Simulation summary

According to optB86b-vdW, TiPt intermetallic (space group P4/nmm, no. 129) has an electronic density of states near the Fermi level (within about 0.2 eV) of 1.120 states/eV per atom and an average Fermi velocity of 3.228 10⁵ m/s.

At the PET-OMat-S (machine-learned potential) level, Cr$_4$FeCoAl$_6$ intermetallic (space group Amm2, no. 38) (remark: not the ground state) shows a G$_{Hill}$ of 74.37 GPa, a VRH Young's modulus of 189.3 GPa, a Hill-averaged Poisson ratio of 0.273, a longitudinal sound velocity v$_l$ (polycrystalline) of 6.817 km s⁻¹, a transverse sound velocity v$_t$ of the polycrystalline aggregate of 3.812 km s⁻¹ and a Debye temperature from elastic wave velocities of 535.9 K.